Measurements on TaSe2 (2H, P63/mmc) find a density of 8.66 g/cm³. Calculations on 2Ha-tantalum diselenide (ISPIN = 1) with r2SCAN+rVV10 yield a mass per unit volume of 8.38 g/cm³, a cohesive energy of the solid of 5.51 eV per atom and a D(E_F) of 0.856 per eV per atom.
In experiments on CuLaSe2 (P21/c), the density is 6.65 g/cm³ (monoclinic, X-ray). Calculations on CuLaSe2 (P2_1/c, no. 14) with DFT-r2SCAN yield a mass per unit volume of 6.40 g/cm³, a decomposition energy (negative if stable) of -17 meV/atom and a cohesive energy of the solid of 4.76 eV per atom.
With DFT-r2SCAN, we obtain for Sn5SbTe4 (I4/mmm, no. 139) a mass per unit volume of 6.46 g/cm³, a decomposition energy (negative if stable) of 26 meV/atom, a cohesive energy of the solid of 2.98 eV per atom and a D(E_F) of 0.24 per eV per atom.
Calculations on PuNi2Ga (Pmma) with r2SCAN+rVV10 yield a mass per unit volume of 11.23 g/cm³, a decomposition energy (negative if stable) of 8 meV/atom, a cohesive energy of the solid of 4.56 eV per atom and a D(E_F) of 0.60 per eV per atom.
With DFT-r2SCAN, we obtain for GaLi5Ge2O8 (P2_1, no. 4) a mass per unit volume of 3.63 g/cm³, a decomposition energy (negative if stable) of 20 meV/atom and a cohesive energy of the solid of 4.71 eV per atom.
Measurements on In3Pu (Pm-3m) find a density of 9.9 g/cm³ (partially ordered AuCu3 type, X-ray). With DFT-r2SCAN, we obtain for In3Pu (Pm-3m, no. 221) a mass per unit volume of 9.72 g/cm³, a decomposition energy (negative if stable) of -66 meV/atom, a cohesive energy of the solid of 3.04 eV per atom and a D(E_F) of 0.69 per eV per atom.
With DFT-r2SCAN, we obtain for TaTi4Ge3 (P-31m, no. 162) a mass per unit volume of 7.52 g/cm³, a decomposition energy (negative if stable) of 8 meV/atom, a cohesive energy of the solid of 5.47 eV per atom and a D(E_F) of 0.59 per eV per atom.
In the lab, Zr5Sc2O13 (R-3) shows a density of 5420 kg/m³. With DFT-r2SCAN, we obtain for Zr5Sc2O13 (P-1, no. 2) a mass per unit volume of 5.46 g/cm³, a decomposition energy (negative if stable) of 40 meV/atom and a cohesive energy of the solid of 7.40 eV per atom.
With r2SCAN+U, we obtain for VP2O7 (C2/c, no. 15) a mass per unit volume of 3.09 g/cm³ and a decomposition energy (negative if stable) of 20 meV/atom.
With DFT-r2SCAN, we obtain for TlTi3C (Pm-3m, no. 221) a mass per unit volume of 7.83 g/cm³, a decomposition energy (negative if stable) of 15 meV/atom, a cohesive energy of the solid of 5.28 eV per atom and a D(E_F) of 0.58 per eV per atom.
With r2SCAN+rVV10, we obtain for Ga2GeTe4 (I-4, no. 82) a mass per unit volume of 5.20 g/cm³, a decomposition energy (negative if stable) of 109 meV/atom and a cohesive energy of the solid of 3.06 eV per atom.
Calculations on Cd2TeS (R3m) with r2SCAN+rVV10 yield a mass per unit volume of 5.40 g/cm³, a decomposition energy (negative if stable) of 52 meV/atom and a cohesive energy of the solid of 2.66 eV per atom.
Calculations on AgCs3Te2 (R-3c, no. 167) with r2SCAN+rVV10 yield a mass per unit volume of 4.08 g/cm³, a decomposition energy (negative if stable) of 39 meV/atom and a cohesive energy of the solid of 2.73 eV per atom.
Calculations on Mg3Ca4H14 (P-62m, no. 189) with DFT-r2SCAN yield a mass per unit volume of 1.79 g/cm³, a decomposition energy (negative if stable) of 1 meV/atom and a cohesive energy of the solid of 2.70 eV per atom.
With DFT-PBEsol, we obtain for NiMg16Sr7P16 (Cm, no. 8) a mass per unit volume of 2.88 g/cm³ and a decomposition energy (negative if stable) of 82 meV/atom.
With DFT-r2SCAN, we obtain for MgTi (Cmme) a mass per unit volume of 3.08 g/cm³, a decomposition energy (negative if stable) of 28 meV/atom, a cohesive energy of the solid of 3.17 eV per atom and a D(E_F) of 0.50 per eV per atom.